Calculated properties

r2SCAN+rVV10 predicts that monoclinic BiRuSe [P2_1/c] has an elongation of the equilibrium shape of 1.03, a flatness of the equilibrium shape of 1.03, a share of the equilibrium shape on its main form of face of 19 %, a mean surface energy of the equilibrium shape of 1.259 J/m², a formation energy of a 5 nm particle of -0.107 eV per atom and a sphericity of the equilibrium shape of 0.94.

DFT (r2SCAN) gives tetragonal V2Pt3 [I4/mmm] an elongation of the equilibrium shape of 1, a flatness of the equilibrium shape of 1.54, a share of the equilibrium shape on its main form of face of 30 %, a mean surface energy of the equilibrium shape of 2.067 J/m², a formation energy of a 5 nm particle of -0.368 eV per atom and a sphericity of the equilibrium shape of 0.92.

vdW-DF-cx predicts that trigonal Ge2As2Te5 [P-3m1] has an elongation of the equilibrium shape of 1, a flatness of the equilibrium shape of 2.03, a share of the equilibrium shape on its main form of face of 47 %, a mean surface energy of the equilibrium shape of 0.34 J/m², a formation energy of a 5 nm particle of 0.035 eV per atom and a sphericity of the equilibrium shape of 0.84.

DFT (r2SCAN) predicts that orthorhombic EuNb8O14 [Pbam] has an elongation of the equilibrium shape of 1, a flatness of the equilibrium shape of 1.14, a share of the equilibrium shape on its main form of face of 34 %, a mean surface energy of the equilibrium shape of 1.464 J/m², a formation energy of a 5 nm particle of -2.618 eV per atom and a sphericity of the equilibrium shape of 0.94.

DFT (r2SCAN) predicts that TlSr2YCu2O7 [P4/mmm] has an elongation of the equilibrium shape of 1.16, a flatness of the equilibrium shape of 1, a mean surface energy of the equilibrium shape of 1.058 J/m² and a formation energy of a 5 nm particle of -1.993 eV per atom.

DFT (r2SCAN) predicts that D019 Co3Pt [P63/mmc] has an elongation of the equilibrium shape of 1.02, a flatness of the equilibrium shape of 1, a share of the equilibrium shape on its main form of face of 40 %, a mean surface energy of the equilibrium shape of 2.225 J/m², a formation energy of a 5 nm particle of 0.093 eV per atom and a sphericity of the equilibrium shape of 0.95.

DFT (r2SCAN) gives trigonal LaScCu2Si2 [P-3m1] an elongation of the equilibrium shape of 1, a flatness of the equilibrium shape of 1.15, a share of the equilibrium shape on its main form of face of 38 %, a mean surface energy of the equilibrium shape of 1.35 J/m², a formation energy of a 5 nm particle of -0.495 eV per atom and a sphericity of the equilibrium shape of 0.94.

r2SCAN+D4 gives tetragonal Nb3Te2 [I4/mmm] an elongation of the equilibrium shape of 1, a flatness of the equilibrium shape of 4.42, a share of the equilibrium shape on its main form of face of 68 %, a mean surface energy of the equilibrium shape of 0.41 J/m², a formation energy of a 5 nm particle of -0.317 eV per atom and a sphericity of the equilibrium shape of 0.66.

DFT (r2SCAN) gives magnesioferrite (MgFe2O4) (remark: with most of the surface rearranged) an elongation of the equilibrium shape of 1, a flatness of the equilibrium shape of 1, a share of the equilibrium shape on its main form of face of 70 %, a mean surface energy of the equilibrium shape of 1.151 J/m², a formation energy of a 5 nm particle of -1.898 eV per atom and a sphericity of the equilibrium shape of 0.89.

DFT (r2SCAN) gives ScHfRu2 [Fm-3m] an elongation of the equilibrium shape of 1, a flatness of the equilibrium shape of 1, a share of the equilibrium shape on its main form of face of 47 %, a mean surface energy of the equilibrium shape of 2.486 J/m², a formation energy of a 5 nm particle of -0.448 eV per atom and a sphericity of the equilibrium shape of 0.97.

DFT (r2SCAN) predicts that tetragonal BaZrN2 [P4/nmm] has an elongation of the equilibrium shape of 1, a flatness of the equilibrium shape of 1.71, a share of the equilibrium shape on its main form of face of 43 %, a mean surface energy of the equilibrium shape of 0.902 J/m², a formation energy of a 5 nm particle of -1.390 eV per atom and a sphericity of the equilibrium shape of 0.86.

DFT (r2SCAN) predicts that tetragonal YAu2 [I4/mmm] has an elongation of the equilibrium shape of 1.22, a flatness of the equilibrium shape of 1, a share of the equilibrium shape on its main form of face of 34 %, a mean surface energy of the equilibrium shape of 1.16 J/m², a formation energy of a 5 nm particle of -0.723 eV per atom and a sphericity of the equilibrium shape of 0.93.

DFT (r2SCAN) gives monoclinic Rb2Mn2C12O12·2H2O [P2_1/c] an elongation of the equilibrium shape of 1.29, a flatness of the equilibrium shape of 1.51, a share of the equilibrium shape on its main form of face of 33 %, a mean surface energy of the equilibrium shape of 0.38 J/m², a formation energy of a 5 nm particle of -1.079 eV per atom and a sphericity of the equilibrium shape of 0.85.

r2SCAN+rVV10 gives trigonal AgPd2Se3 [P-3m1] (remark: with most of the surface rearranged) an elongation of the equilibrium shape of 1, a flatness of the equilibrium shape of 1.81, a share of the equilibrium shape on its main form of face of 35 %, a mean surface energy of the equilibrium shape of 0.76 J/m², a formation energy of a 5 nm particle of -0.185 eV per atom and a sphericity of the equilibrium shape of 0.90.

DFT (r2SCAN) predicts that tetragonal Sr4V3O10 [I4/mmm] has an elongation of the equilibrium shape of 1, a flatness of the equilibrium shape of 1.47, a share of the equilibrium shape on its main form of face of 42 %, a mean surface energy of the equilibrium shape of 0.99 J/m², a formation energy of a 5 nm particle of -2.941 eV per atom and a sphericity of the equilibrium shape of 0.86.

DFT (r2SCAN) gives Hf5PdSb3 [P63/mcm] an elongation of the equilibrium shape of 1.17, a flatness of the equilibrium shape of 1, a share of the equilibrium shape on its main form of face of 53 %, a mean surface energy of the equilibrium shape of 1.288 J/m², a formation energy of a 5 nm particle of -0.398 eV per atom and a sphericity of the equilibrium shape of 0.94.

DFT (r2SCAN) gives tetragonal Sr3Nb2O7 [I4/mmm] an elongation of the equilibrium shape of 1, a flatness of the equilibrium shape of 1.15, a share of the equilibrium shape on its main form of face of 29 %, a mean surface energy of the equilibrium shape of 1.053 J/m², a formation energy of a 5 nm particle of -2.951 eV per atom and a sphericity of the equilibrium shape of 0.92.

r2SCAN+rVV10 predicts that hexagonal KAu6In4 [P-6] has an elongation of the equilibrium shape of 1.06, a flatness of the equilibrium shape of 1, a share of the equilibrium shape on its main form of face of 24 %, a mean surface energy of the equilibrium shape of 0.844 J/m², a formation energy of a 5 nm particle of -0.121 eV per atom and a sphericity of the equilibrium shape of 0.98.

DFT (r2SCAN) predicts that cubic Sc3ZnO [Pm-3m] has an elongation of the equilibrium shape of 1, a flatness of the equilibrium shape of 1, a share of the equilibrium shape on its main form of face of 48 %, a mean surface energy of the equilibrium shape of 1.499 J/m², a formation energy of a 5 nm particle of -1.322 eV per atom and a sphericity of the equilibrium shape of 0.95.

DFT (r2SCAN) predicts that tetragonal DyAu2Si2 [I4/mmm] has an elongation of the equilibrium shape of 1, a flatness of the equilibrium shape of 1.385, a share of the equilibrium shape on its main form of face of 64 %, a mean surface energy of the equilibrium shape of 0.95 J/m², a formation energy of a 5 nm particle of -0.458 eV per atom and a sphericity of the equilibrium shape of 0.92.

r2SCAN+rVV10 predicts that tetragonal NiZnGa4 [I4/mcm] has an elongation of the equilibrium shape of 1.03, a flatness of the equilibrium shape of 1, a share of the equilibrium shape on its main form of face of 25 %, a mean surface energy of the equilibrium shape of 1.14 J/m², a formation energy of a 5 nm particle of -0.030 eV per atom and a sphericity of the equilibrium shape of 0.97.

r2SCAN+rVV10 predicts that tetragonal Sc5Bi4Te [I4/m] has an elongation of the equilibrium shape of 1, a flatness of the equilibrium shape of 1, a mean surface energy of the equilibrium shape of 0.62 J/m², a formation energy of a 5 nm particle of -0.809 eV per atom and a sphericity of the equilibrium shape of 0.81.

DFT (r2SCAN) predicts that tetragonal Ti5Si4 [P4_12_12] has an elongation of the equilibrium shape of 1.06, a flatness of the equilibrium shape of 1, a share of the equilibrium shape on its main form of face of 24 %, a mean surface energy of the equilibrium shape of 2.136 J/m², a formation energy of a 5 nm particle of -0.572 eV per atom and a sphericity of the equilibrium shape of 0.97.

DFT (r2SCAN) gives rhombohedral Ti3N2 [R-3c] an elongation of the equilibrium shape of 1.11, a flatness of the equilibrium shape of 1, a mean surface energy of the equilibrium shape of 2.31 J/m², a formation energy of a 5 nm particle of -1.417 eV per atom and a sphericity of the equilibrium shape of 0.94.